{"formula": "Mn₃Fe₃Sn₂", "sg": "P4mm, No. 99", "xc": "GGA-PBEsol", "electronic density of states near the Fermi level (within about 0.2 eV) [states/eV per atom]": 0.706, "spin polarization near EF [%]": 14.21, "largest local spin magnetic moment μ_spin [Bohr magnetons]": 2.204}
{"formula": "NiNbS4", "sg": "P-6m2", "case": "+2.4% biaxial strain in the (0001) plane, other dimensions held", "xc": "GGA-PBE", "electronic density of states near the Fermi level (within about 0.2 eV) [states/eV per atom]": 0.533}